First-principles data

Compound & Space group & Functional & Result \\
\hline
HfF$_{4}$ (hafnium tetrafluoride) & C2/c & r2SCAN + spin-orbit coupling & valence-band spin splitting 0.00 meV; valence-band spin-splitting coefficient α 0.00 eV Å; conduction-electron spin splitting 0.00 meV; conduction-band spin-splitting constant α 0.00 eV Å \\
SrInP & Pnma & r2SCAN+rVV10 & minimum In–P interatomic distance 2.57 Å; minimum Sr–P interatomic distance 3.08 Å \\
Li4PmDy3Se8 & R-3m & r2SCAN & volume 23 Å^3/atom \\
CsK$_{2}$VCl$_{6}$ & R3 & r2SCAN+U+rVV10 & formation energy per atom -1.9 eV atom⁻¹ \\